{"compound": "AlTaO4", "space_group": "P-4m2", "system": "at 4.5 GPa", "method": "DFT-PBE", "remark": "doubtful", "hole mass (harmonic mean over directions) [m_e]": 1.057}
{"compound": "BaPbTi2O6", "space_group": "Pmm2", "system": "-1.6% biaxial strain in the (010) plane", "method": "DFT-PBEsol", "hole mass (harmonic mean over directions) [m_e]": 0.806, "energy relative to the unstrained cell [meV/atom]": 4.968, "mean in-plane stress, positive in tension [GPa]": -3.782}
{"compound": "MoO2Br2", "space_group": "Cc, #9", "system": "under +3% shear between [001] and [010]", "method": "DFT (LDA)", "hole mass (harmonic mean over directions) [m_e]": 0.825, "energy relative to the unstrained cell [meV/atom]": 1.705, "shear stress [GPa]": 0.864}
{"compound": "ordered MoS1.25Se0.25Te0.5", "space_group": "Cm, #8", "method": "DFT-PBE", "remark": "doubtful", "hole mass (harmonic mean over directions) [m_e]": 1.432}
{"compound": "ordered In0.5Al0.5Sb", "space_group": "P3m1, #156", "method": "DFT (r2SCAN)", "hole mass (harmonic mean over directions) [m_e]": 0.141, "shear modulus (Hill average) [GPa]": 26.57, "Young's modulus (Hill average) [GPa]": 67.56, "elastic constant C11 [GPa]": 87.73, "elastic constant C12 [GPa]": 33.72}
{"compound": "InNbC2", "space_group": "P63mc", "system": "-1.2% biaxial strain in the (11-20) plane", "method": "DFT-PBEsol", "remark": "doubtful", "hole mass (harmonic mean over directions) [m_e]": 0.722}
{"compound": "ScNbO4", "space_group": "P-4m2, #115", "system": "pressure: 2 GPa", "method": "GLLB-SC", "hole mass (harmonic mean over directions) [m_e]": 1.631}
{"compound": "ScBiAl2O6", "space_group": "P4/mmm, #123", "system": "at the lattice parameters of LuBiAl2O6", "method": "DFT-PBEsol", "remark": "doubtful", "hole mass (harmonic mean over directions) [m_e]": 1.019}
{"compound": "ScInAlN3", "space_group": "P3m1, #156", "system": "ε_biax = -2.25% in the (10-10) plane", "method": "DFT (LDA)", "hole mass (harmonic mean over directions) [m_e]": 0.684, "mean in-plane stress, positive in tension [GPa]": -11.42}
{"compound": "Cd3HgZn2S6", "space_group": "Cm, #8", "system": "-1.2% [100] uniaxial strain", "method": "DFT (r2SCAN)", "hole mass (harmonic mean over directions) [m_e]": 0.425, "energy relative to the unstrained cell [meV/atom]": 0.779, "uniaxial stress, positive in tension [GPa]": -0.766}
{"compound": "Ga2TiO5", "space_group": "C2/c, #15", "system": "+1.6% uniaxial deformation along [010], cell otherwise fixed", "method": "optB88-vdW", "hole mass (harmonic mean over directions) [m_e]": 1.077, "energy relative to the unstrained cell [meV/atom]": 2.725, "uniaxial stress, positive in tension [GPa]": 5.014}
{"compound": "Bi2InSbTe6", "system": "nanosheet", "method": "DFT-PBEsol", "hole mass (harmonic mean over directions) [m_e]": 0.293}
{"compound": "Y3ScAl2N6", "space_group": "Pmmm, #47", "method": "DFT-PBEsol", "hole mass (harmonic mean over directions) [m_e]": 0.298}
{"compound": "PbSi2C3", "space_group": "Imm2, #44", "system": "+2.4% [010] uniaxial strain", "method": "mBJ", "hole mass (harmonic mean over directions) [m_e]": 0.869}
{"compound": "ordered Mg0.5Zn0.5O", "space_group": "P-3m1, #164", "system": "-1.2% [11-20] uniaxial strain", "method": "r2SCAN+D3(BJ)-ATM", "hole mass (harmonic mean over directions) [m_e]": 1.296, "energy relative to the unstrained cell [meV/atom]": 1.195, "uniaxial stress, positive in tension [GPa]": -3.405}
{"compound": "Ca4PSbO", "space_group": "I4mm, #107", "system": "ε_biax = +1.6% in the (001) plane", "method": "DFT-PBE", "hole mass (harmonic mean over directions) [m_e]": 0.338, "energy relative to the unstrained cell [meV/atom]": 4.331, "mean in-plane stress, positive in tension [GPa]": 1.804}